First-principles data

[DFT (LDA)] rutile TiO2 with 1 Y for Ti and 1 Sb for Ti in 16 formula units, lowest arrangement found, stress-free, space group Cm, the ideal rutile cell's axes a ≤ b (remark: not checked against measurements; the rutile cell can't hold a distortion that may lower it): unit-cell edge length a = 4.585 Å, unit-cell edge length b = 4.585 Å, unit-cell dimension c = 2.969 Å, V_cell/Z = 31.21 Å³, maximum deviation of the cell angles from 90° = 0.5 deg
[r²SCAN+rVV10] (Be, Zr) co-doped layered hexagonal GaN with 8.33% Be and 8.33% Zr on the cation sites, layers held flat, stress-free, one quasi-random Ga40Be4Zr4N48 cell (remark: not checked against measurements): unit-cell edge length a = 3.298 Å, cell length c = 4.762 Å
[DFT-PBEsol] layered hexagonal (held flat) GaN with Mg on 16.7% of the cation sites and Hf on 16.7% of the cation sites, clamped to the wurtzite phase's (0001) plane at -2% biaxial strain, one quasi-random Ga32Mg8Hf8N48 cell (remark: not checked against measurements): unit-cell edge length a = 3.217 Å, cell length c = 5.115 Å
[r²SCAN+rVV10] Si/Ce co-substituted Pca2₁ ZrO₂ (Si on 3.12% of cation sites, Ce on 3.12% of cation sites), stress-free, one quasi-random Zr30SiCeO64 cell (remark: not checked against measurements): unit-cell edge length a = 5.288 Å, cell parameter b = 5.058 Å, cell length c = 5.085 Å